{"compound": "triclinic Cs₃Eu₄YbMo₈O₃₂", "space_group": "P1, no. 1", "method": "r2SCAN", "E_form [eV/atom]": -2.56}
{"compound": "trigonal Bi₈NiGe₇Se₂₀", "space_group": "P3m1, no. 156", "method": "r²SCAN+rVV10", "E_form [eV/atom]": -0.31}
{"compound": "orthorhombic CdSnSbAs", "space_group": "I2₁2₁2₁, no. 24", "method": "r²SCAN+rVV10", "E_form [eV/atom]": -0.10}
{"compound": "monoclinic Ag₃SnP₇", "space_group": "P2₁/m, no. 11", "method": "r2SCAN", "E_form [eV/atom]": -0.09}
{"compound": "cubic HgGa₂O₄", "space_group": "Fd3̄m, no. 227", "method": "r2SCAN", "E_form [eV/atom]": -1.56}
{"compound": "orthorhombic Ca₂AuZn", "space_group": "Amm2, no. 38", "method": "r2SCAN", "E_form [eV/atom]": -0.57}
{"compound": "rhombohedral Al₄C₃", "space_group": "R3̄m, no. 166", "experiment": "formation enthalpy = -208.8 kJ/mol (298.15 K)", "method": "r²SCAN+rVV10", "E_form [eV/atom]": -0.23}
{"compound": "Pt7Sb3", "space_group": "I4/mmm", "method": "r2SCAN", "E_form [eV/atom]": -0.26}
{"compound": "Ho2Mn2O7", "space_group": "Fd-3m", "method": "r2SCAN", "E_form [eV/atom]": -2.98}
{"compound": "orthorhombic Mg₂TiO₂(BO₃)", "space_group": "Pbam, no. 55", "method": "r²SCAN+U", "E_form [eV/atom]": -3.05}
{"compound": "PbGe4O9", "space_group": "C2", "method": "r2SCAN", "E_form [eV/atom]": -1.72}
{"compound": "Ho8Pd20Ga42H", "space_group": "P1", "system": "no spin", "method": "r2SCAN", "E_form [eV/atom]": -0.65}
{"compound": "rhombohedral Li₃YCu₈", "space_group": "R3m, no. 160", "method": "r2SCAN", "E_form [eV/atom]": -0.10}
{"compound": "hexagonal MgMoN₂", "space_group": "P6₃/mmc, no. 194", "method": "HSEsol", "E_form [eV/atom]": -1.06}
{"compound": "monoclinic Zr₄AsTe₅", "space_group": "C2/m, no. 12", "method": "r2SCAN", "E_form [eV/atom]": -1.07}
{"compound": "Pr3ErO6", "space_group": "R-3", "method": "r2SCAN", "E_form [eV/atom]": -3.68}